crystal & symmetry & system & functional & result \\
\hline
AlB$_2$N$_3$ & No. 42 & - & rVV10 & calculated band gap 2.96 eV \\
Pb$_6$SnS$_7$ & No. 148 & -1% uniaxial strain parallel to [11$\bar{2}$0] & PBE & total energy per atom referenced to zero strain 0.542 meV per atom; uniaxial stress (tension positive) -0.632 GPa \\